SiGe(110)–ZrRh<sub>3</sub> interface | DFT-r2SCAN | interface energy per unit area: -0.72 J/m²
Pbam Ru5Si3(010) on R-3m Sr2NI(0001) | r2SCAN+rVV10 | shortest nearest-neighbour distance across the interface: 2.65 Å | interface dipole potential: 0.48 eV
NdHg(100) deposited on ZnSe(100) | r2SCAN+rVV10 with HSE06 band edges (remark: this method failed a lab check: a barrier's change between two metals on one substrate; 4f levels left out) | Schottky barrier height for electrons: 0.28 eV | Schottky barrier height for holes: 2.06 eV
InGaAs<sub>2</sub>(001)–ScCu interface | DFT-r2SCAN | interface energy per unit area: -0.97 J/m²
LaPb<sub>3</sub>(100) deposited on HfO<sub>2</sub>(001) [Pbca] | r2SCAN+rVV10 with HSE06 band edges (remark: this method failed a lab check: a barrier's change between two metals on one substrate) | Schottky barrier height for electrons: 1.20 eV | Schottky barrier height for holes: 4.81 eV
c-BN(001)–PtGe<sub>2</sub> interface | r2SCAN with HSE06 band edges (remark: this method failed its lab check) | Schottky barrier height for electrons: 2.92 eV | Schottky barrier height for holes: 2.86 eV
Te in place of As at the interface of Al0.25Ga0.75As on GaAs(001), 1.56×10¹⁴ per cm² | DFT-r2SCAN | substitutional impurity energy on the arsenic site in the bulk region of GaAs, referenced to the principal interface site: 0.00 eV | relative energy when substituting for As in the 8th GaAs atomic layer (main interface site = 0): 0.00 eV | ΔE vs. main interface site (As site, GaAs atomic layer 4): 0.00 eV | energy for As-site substitution in the second GaAs atomic layer with respect to the main interfacial site: 0.00 eV | impurity energy on the As sublattice in the first atomic plane of Al<sub>0.25</sub>Ga<sub>0.75</sub>As, referenced to the principal interfacial site: 0.02 eV | substitutional impurity energy on the arsenic site in the bulk region of Al<sub>0.25</sub>Ga<sub>0.75</sub>As, referenced to the principal interface site: 0.01 eV
4H-SiC(000-1)–ZrNi<sub>2</sub>Si<sub>2</sub> interface | DFT-r2SCAN | interface energy per unit area: 1.44 J/m²
Fm-3m Pt(100) on F-43m SiC(100) | r2SCAN+rVV10 | shortest nearest-neighbour distance across the interface: 1.98 Å | interface dipole potential: -0.73 eV
6H-SiC(000-1)–HfC interface | r2SCAN with HSE06 band edges (remark: this method failed its lab check) | Schottky barrier height for electrons: -0.05 eV | Schottky barrier height for holes: 2.96 eV
4H-SiC–amorphous Be<sub>0.6</sub>Ti<sub>0.4</sub>O<sub>1.4</sub> interface | r2SCAN with hybrid band edges (remark: a learned potential made the glass; this method failed a lab check: barrier for electrons) | conduction band offset (CBO, Be<sub>0.6</sub>Ti<sub>0.4</sub>O<sub>1.4</sub> minus 4H-SiC): -0.167 eV
film of As(0001) on InGaSb<sub>2</sub>(100) [zincblende (110)] | r2SCAN+rVV10 | shortest nearest-neighbour distance across the interface: 3.23 Å | interface dipole potential: 0.10 eV